compound, symmetry, case, functional, remark, result
BN, Cmc2_1, "neutral nitrogen vacancy defect, -3% biaxial (10-10) strain, 32-atom supercell, N-rich conditions", DFT-PBEsol, -, E_f 7.6 eV
TaWMo, Fmm2, "(100) surface, 7.9 Å thick", DFT-PBEsol, -, work function φ 4.2 eV
hexagonal CdS, -, "gallium substituting for cadmium, 1 out of 18", DFT-r2SCAN, -, "length of lattice vector a 4.157 Å; lattice parameter c 6.767 Å; doped-site bond distance d_avg, averaged over the 4 nearest neighbours 2.378 Å; atomic volume change ΔΩ/Ω0 -0.329 %"
Na4SiGeS5O, Cm, -, DFT-r2SCAN, doubtful: it includes the strain energy of another functional's geometry, energy relative to the composition-weighted average of Na4SiGeO6 and Na4SiGeS6 in their Cm forms -12.02 meV per atom
Co2NiSi6, P-3m1, "Fe substituting for Co, 25% Fe", DFT-PBEsol, -, "near-Fermi-level density of states (DOS, window half-width ≈ 0.4 eV) 0.327 states/eV per atom"
PbHgTe2, R3m, -, PET-OMat-S+D3(BJ) (machine-learned potential), -, average volume per atom 37 Å^3/atom
Al2PSb, P3m1, "(11-20) surface, 6.1 Å film", HSE06@PBE, -, computed electronic band gap 1.2 eV
YTaMoW3, R3m, -, DFT-r2SCAN, -, "near-Fermi-level density of states (DOS, window half-width ≈ 0.4 eV) 0.448 states/eV per atom"